First-principles data

compound  symmetry  functional  net moment [μB/atom]
Mo₇S₁₃  Pmma  r2SCAN+D4  0.00
ThSiS₄  I4₁/a  GGA-PBEsol  0.00
Cs₂CuNbTe₄  Fddd  r2SCANh  0.00
AgMg₈Cd₇Te₁₆  Pm  r²SCAN  0.00